DFT results

Task: estimate the LAK on r²SCAN geometries result for a Zn atom (bonded to 5 O; 3.94 Å from the defect) at an O vacancy holding one H (charge -1; as H on metal; the missing O was bonded to 3 In and 1 Ga; nearest metals In at 2.1 Å, In at 2.3 Å, Ga at 2.4 Å, In at 2.6 Å and Ga at 3.7 Å) in amorphous InGaZnO4 (remark: such values missed their lab check; a learned potential made the glass; metals trap two of the electrons, and in HSE06 such forms are almost never as stable as charge +1).
Answer: C_Q (e²qQ/h) of ⁶⁷Zn 21.2 MHz